DD-PBE0 on HSE06 geometries gives F on O's site next to N on O's site in HfZrO4 [Pc] (polar orthorhombic phase, Hf and Zr in alternate (001) planes, charge +1, spin 1/2, on the O site with 1 Hf and 2 Zr at a mean 2.11 Å and the O site with 2 Hf and 1 Zr at a mean 2.11 Å, about C1 symmetry, nucleus: Hf with 1 N at 2.11 Å and 6 O at 2.12 to 2.23 Å, 2.11 Å from the atom with the most spin) (remark: this charge is never the stable one) a net spin on the atom (in its Voronoi cell) of -0.002 electrons.